Formula & Space group & System & Functional & Remark & Result \\
\hline
RhPdAs & #189 & +2% axial strain in the [0001] direction & HSE06 & - & N(E) within ~0.2 eV of E$_F$ 0.174 states/eV per atom \\
Y2Pt4In3 & P-3m1 & - & r²SCAN & - & N(E) within ~0.2 eV of E$_F$ 0.442 states/eV per atom \\
Fe7InN2 & Fm-3m & +1.5% biaxial strain in the (001) plane & GGA-PBEsol & - & N(E) within ~0.2 eV of E$_F$ 1.252 states/eV per atom; DOS spin polarization near E$_F$ -36.81 %; highest spin moment of any atom 3.011 μB; energy relative to the unstrained structure 3.877 meV atom⁻¹; mean in-plane normal stress in the tension-positive convention 3.989 GPa \\
Ti$_3$WCu$_2$ & #123 & - & r²SCAN & - & N(E) within ~0.2 eV of E$_F$ 1.170 states/eV per atom; isotropic shear modulus μ (Hill approximation) 46.99 GPa; Hill Young's modulus E$_H$ 127.8 GPa; C$_{11}$ 207.3 GPa; C$_{12}$ 134.4 GPa; C$_{13}$ 130.1 GPa \\
PrNiO2 & P4/mmm & - & PBEsol+U+SOC & - & N(E) within ~0.2 eV of E$_F$ 0.311 states/eV per atom; highest spin moment of any atom 1.882 μB \\
RuPt$_2$AgCu$_4$ & #166 & - & TM & - & N(E) within ~0.2 eV of E$_F$ 0.637 states/eV per atom; DOS spin polarization near E$_F$ -35.14 %; highest spin moment of any atom 1.429 μB \\
LaEuTi$_2$O$_6$ & #123 & - & GGA-PBEsol & doubtful & N(E) within ~0.2 eV of E$_F$ 0.344 states/eV per atom; DOS spin polarization near E$_F$ 24.85 % \\
Ta$_2$RuGe$_2$ & #127 & - & LDA (VWN) & - & N(E) within ~0.2 eV of E$_F$ 0.303 states/eV per atom \\
C15 ZrCo$_2$ & #227 & (001) in-plane biaxial strain of +0.5% & HSE12 & - & N(E) within ~0.2 eV of E$_F$ 0.588 states/eV per atom; energy relative to the unstrained structure 0.450 meV atom⁻¹; mean in-plane normal stress in the tension-positive convention 1.085 GPa \\
RuCrCoGa & #216 & - & GGA-PBEsol & - & N(E) within ~0.2 eV of E$_F$ 0.602 states/eV per atom; avg. Fermi velocity v$_F$ 1.067 10⁵ m/s; DOS spin polarization near E$_F$ 89.08 %; highest spin moment of any atom 1.642 μB \\
Sc$_4$BiS$_3$ & #139 & uniaxial [110] strain of +2%, laterally clamped & GGA-PBEsol & - & N(E) within ~0.2 eV of E$_F$ 0.486 states/eV per atom; energy relative to the unstrained structure 3.270 meV atom⁻¹; axial stress under uniaxial loading (tensile positive) 2.808 GPa \\
ScNi2Zn & P4/mmm & - & MS0 & - & N(E) within ~0.2 eV of E$_F$ 0.380 states/eV per atom; avg. Fermi velocity v$_F$ 4.977 10⁵ m/s \\
ZrTaCoSi$_2$ & #119 & - & r²SCAN & - & N(E) within ~0.2 eV of E$_F$ 0.486 states/eV per atom; DOS spin polarization near E$_F$ 4.70 %; highest spin moment of any atom 1.502 μB \\
Sc$_2$SbS & #166 & constrained to the Sc$_2$BiS lattice & SCAN & - & N(E) within ~0.2 eV of E$_F$ 0.467 states/eV per atom; avg. Fermi velocity v$_F$ 4.734 10⁵ m/s \\
Y$_2$ScBN$_4$ & #119 & - & BLYP & - & N(E) within ~0.2 eV of E$_F$ 0.045 states/eV per atom \\
MgLaPd$_4$In$_2$ & #166 & - & r²SCAN & - & N(E) within ~0.2 eV of E$_F$ 0.437 states/eV per atom \\